A neutral Cd vacancy (next to 3 Se and 1 Te) in Cd3ZnSe2Te2 [R3m] (32-atom cell, from the pure elements) was studied in mBEEF (remark: doubtful: it includes the strain energy of another functional's geometry), where its formation energy equals 3.39 eV.
Neutral V_Ru in LaFeRuGe₂ [#119] (25-atom supercell, referenced to the pure elements) was studied in GGA-PBEsol (remark: doubtful: the cells may be in different spin or electronic states, so their differences needn't come from the stated change), where its formation energy equals 0.82 eV.
Within r²SCAN, neutral Mg_Co (site 2 of 3) in CaMg₂Co₉ [#166] (36-atom supercell, referenced to the pure elements) is found to have a formation energy of 0.81 eV.
Neutral V_Al (site 5 of 6) in Al₃As₂Sb [#1] (24-atom supercell, referenced to the pure elements) was studied in PET-OMAD-S+D3(BJ) (machine-learned potential), where its formation energy equals 3.54 eV.
Within MACE-MPA-0 (machine-learned potential), neutral V_Sc in ScPt₅P [#123] (28-atom supercell, referenced to the pure elements) is found to have a formation energy of 4.99 eV.
Neutral Fᵢ in Sr₃NiPtO₆ [#167] (44-atom supercell, referenced to the pure elements) was studied in r²SCAN, where its formation energy equals -1.49 eV.
Within r²SCAN, neutral V_O (site 3 of 3) in hexagonal LiMnBO₃ (36-atom supercell, referenced to the pure elements) (remark: not the ground state) is found to have a formation energy of 6.36 eV.
Within GGA-PBEsol, neutral V_Y in Mg₃Y₃PtGa₂ [#157] (27-atom supercell, referenced to the pure elements) is found to have a formation energy of 3.50 eV.